## CsScSe2 (P-3m1)
LDA results
calculated band-gap energy: 1.21 eV